DFT results

first TS of Sc-O cleavage (Sc2O3 cluster model Sc(OH)2(H2O)-OSc(OH)2(H2O), etchant HF with H3O⁺, aqueous), 3 further explicit waters, etchant at 1 mol/L, its parts already together, a path on which the metal first binds the new group; at this point: Sc-F forms / ωB97M-V/SMD//B3LYP-D4 / Sc-O Wiberg bond order (bond to the leaving group) 0.51 / central Sc atomic charge (IAO) 1.45 e / IAO charge q(O) of the leaving atom -0.83 e / Wiberg bond index (WBI) for the incipient Sc–F bond 0.09